First-principles data

Formula & Symmetry & Functional & Result & measured \\
\hline
TlBF$_4$ & No. 141 & DFT (r2SCAN) & clamped-ion dielectric permittivity ε(∞) 2.18; frequency of the lowest Γ-point optical mode 14 cm^-1; wavenumber of the highest vibrational mode at the Brillouin zone center with TO–LO splitting 1151 cm^-1 & - \\
RaSbO$_3$ & No. 225 & DFT (r2SCAN) & clamped-ion dielectric permittivity ε(∞) 6.06; frequency of the lowest Γ-point optical mode 87 cm^-1; wavenumber of the highest vibrational mode at the Brillouin zone center with TO–LO splitting 587 cm^-1; average polar-mode frequency ⟨ω⟩ 121 cm^-1 & - \\
BeCN$_2$ & No. 36 & hybrid DFT (HSE06) & clamped-ion dielectric permittivity ε(∞) 4.79; frequency of the lowest Γ-point optical mode 277 cm^-1; wavenumber of the highest vibrational mode at the Brillouin zone center with TO–LO splitting 1673 cm^-1 & - \\
LuO(OH) & No. 11 & DFT (r2SCAN) & clamped-ion dielectric permittivity ε(∞) 3.58; frequency of the lowest Γ-point optical mode 123 cm^-1; wavenumber of the highest vibrational mode at the Brillouin zone center with TO–LO splitting 3814 cm^-1 & - \\
Lu$_2$MoO$_6$ & No. 15 & DFT (r2SCAN) & clamped-ion dielectric permittivity ε(∞) 4.60; frequency of the lowest Γ-point optical mode 72 cm^-1; wavenumber of the highest vibrational mode at the Brillouin zone center with TO–LO splitting 880 cm^-1 & - \\
Sn$_2$SBr$_2$ & No. 164 & DFT (r2SCAN) & clamped-ion dielectric permittivity ε(∞) 7.99 & - \\
kesterite Ag2ZnGeS4 & I-4 & DFT (r2SCAN) & clamped-ion dielectric permittivity ε(∞) 6.48; frequency of the lowest Γ-point optical mode 31 cm^-1; wavenumber of the highest vibrational mode at the Brillouin zone center with TO–LO splitting 396 cm^-1 & - \\
LiSnP & No. 186 & DFT (r2SCAN) & clamped-ion dielectric permittivity ε(∞) 10.62 & - \\
Ba$_3$ZnNb$_2$O$_9$ & No. 164 & DFT (r2SCAN) & clamped-ion dielectric permittivity ε(∞) 4.72; frequency of the lowest Γ-point optical mode 96 cm^-1; wavenumber of the highest vibrational mode at the Brillouin zone center with TO–LO splitting 787 cm^-1; average polar-mode frequency ⟨ω⟩ 146 cm^-1 & - \\
Ca$_4$Ga$_3$Al$_3$O$_{12}$Te & No. 218 & DFT (r2SCAN) & clamped-ion dielectric permittivity ε(∞) 2.97; frequency of the lowest Γ-point optical mode 43 cm^-1; wavenumber of the highest vibrational mode at the Brillouin zone center with TO–LO splitting 888 cm^-1; average polar-mode frequency ⟨ω⟩ 92 cm^-1 & - \\
Lu$_3$In$_3$SiF$_{22}$ & No. 148 & DFT (r2SCAN) & clamped-ion dielectric permittivity ε(∞) 2.03; frequency of the lowest Γ-point optical mode 51 cm^-1; wavenumber of the highest vibrational mode at the Brillouin zone center with TO–LO splitting 738 cm^-1 & - \\
Li$_2$SrSiO$_4$ & No. 152 & DFT (r2SCAN) & clamped-ion dielectric permittivity ε(∞) 2.83; frequency of the lowest Γ-point optical mode 96 cm^-1; wavenumber of the highest vibrational mode at the Brillouin zone center with TO–LO splitting 977 cm^-1; average polar-mode frequency ⟨ω⟩ 239 cm^-1 & - \\
KMgP & No. 129 & DFT (r2SCAN) & clamped-ion dielectric permittivity ε(∞) 5.34 & - \\
ThNF & No. 166 & DFT (r2SCAN) & clamped-ion dielectric permittivity ε(∞) 4.93 & - \\
Bi(CO$_3$)F & No. 38 & hybrid DFT (HSE06) & clamped-ion dielectric permittivity ε(∞) 3.18; frequency of the lowest Γ-point optical mode 96 cm^-1; wavenumber of the highest vibrational mode at the Brillouin zone center with TO–LO splitting 1615 cm^-1 & - \\
Li2TiGeO5 & Pmn21 & DFT (r2SCAN) & clamped-ion dielectric permittivity ε(∞) 3.50; lowest optical phonon frequency 96 cm^-1; wavenumber of the highest vibrational mode at the Brillouin zone center with TO–LO splitting 931 cm^-1; inverse effective dielectric constant (1/ε$_∞$ − 1/ε_0) 0.209 & - \\
Tl$_2$BaSnTe$_4$ & No. 121 & DFT (r2SCAN) & clamped-ion dielectric permittivity ε(∞) 10.89 & - \\
Cs$_2$AgLaCl$_6$ & No. 225 & DFT (r2SCAN) & clamped-ion dielectric permittivity ε(∞) 3.00 & - \\
SrNbO2N & I4cm & DFT (r2SCAN) & clamped-ion dielectric permittivity ε(∞) 5.46; frequency of the lowest Γ-point optical mode 80 cm^-1; wavenumber of the highest vibrational mode at the Brillouin zone center with TO–LO splitting 924 cm^-1 & - \\
BaSn$_3$I$_8$ & No. 166 & DFT (r2SCAN) & clamped-ion dielectric permittivity ε(∞) 5.52 & - \\
B4 MgS & - & DFT (r2SCAN) & clamped-ion dielectric permittivity ε(∞) 3.76 & MgS (rock-salt, Fm-3m): electronic permittivity 5.11 \\
NbOI2 & P-1 & DFT (r2SCAN) & clamped-ion dielectric permittivity ε(∞) 6.95 & - \\
CsLi2Cl3 & Imm2 & DFT (r2SCAN) & clamped-ion dielectric permittivity ε(∞) 2.53; frequency of the lowest Γ-point optical mode 56 cm^-1; wavenumber of the highest vibrational mode at the Brillouin zone center with TO–LO splitting 430 cm^-1; average polar-mode frequency ⟨ω⟩ 88 cm^-1 & - \\
elpasolite LuKCs2F6 & - & DFT (r2SCAN) & clamped-ion dielectric permittivity ε(∞) 2.19 & - \\
K2Na(IO3)3 & P3c1 & DFT (r2SCAN) & clamped-ion dielectric permittivity ε(∞) 3.22; frequency of the lowest Γ-point optical mode 38 cm^-1; wavenumber of the highest vibrational mode at the Brillouin zone center with TO–LO splitting 815 cm^-1; average polar-mode frequency ⟨ω⟩ 102 cm^-1 & - \\
Ba$_8$Hf$_7$TiO$_{24}$ & No. 38 & DFT (r2SCAN) & clamped-ion dielectric permittivity ε(∞) 4.41; frequency of the lowest Γ-point optical mode 33 cm^-1; wavenumber of the highest vibrational mode at the Brillouin zone center with TO–LO splitting 733 cm^-1; average polar-mode frequency ⟨ω⟩ 158 cm^-1 & - \\
K2BaBr4 & I-42d & DFT (r2SCAN) & clamped-ion dielectric permittivity ε(∞) 2.99 & - \\
SrTiSiO$_5$ & No. 15 & DFT (r2SCAN) & clamped-ion dielectric permittivity ε(∞) 4.13; frequency of the lowest Γ-point optical mode 20 cm^-1; wavenumber of the highest vibrational mode at the Brillouin zone center with TO–LO splitting 986 cm^-1; frequency of the softest polar mode 83 cm^-1; birefringence Δn at zero frequency 9.54 & - \\
P2O3 & Fdd2 & hybrid DFT (HSE06) & clamped-ion dielectric permittivity ε(∞) 2.53; frequency of the lowest Γ-point optical mode 54 cm^-1; wavenumber of the highest vibrational mode at the Brillouin zone center with TO–LO splitting 1029 cm^-1 & - \\
NbSiO$_3$(PO$_4$) & No. 4 & DFT (r2SCAN) & clamped-ion dielectric permittivity ε(∞) 2.89; frequency of the lowest Γ-point optical mode 75 cm^-1; wavenumber of the highest vibrational mode at the Brillouin zone center with TO–LO splitting 1279 cm^-1 & - \\
CsCdAsO$_4$ & No. 9 & DFT (r2SCAN) & clamped-ion dielectric permittivity ε(∞) 2.86; frequency of the lowest Γ-point optical mode 33 cm^-1; wavenumber of the highest vibrational mode at the Brillouin zone center with TO–LO splitting 898 cm^-1 & - \\
Be2Os(CN)6 & P1 & DFT (r2SCAN) & clamped-ion dielectric permittivity ε(∞) 3.59 & - \\